[r²SCAN on HSE06 geometries] m-HfO2, C_O-In_Hf, charge 0, spin 1/2, on the O site with 3 Hf at a mean 2.08 Å, about C1 symmetry, nucleus: O with 2 Hf at 1.98 to 2.05 Å and 1 In at 2.16 Å, 2.78 Å from the atom with the most spin: quadrupole coupling eQVzz/h of ¹⁷O = -0.92 MHz, net spin on the atom (in its Voronoi cell) = 0.019 electrons